First-principles data

compound  case  functional  site spin magnetisation (Voronoi-cell integration) [electrons]
ZnO  Ag_Zn-Li_Zn complex, charge -1, spin 1/2, about Cs symmetry, nucleus: Ag with 4 O at 2.02 to 2.31 Å, part of the defect and with the most spin  PBEsol on HSE06 geometries  0.330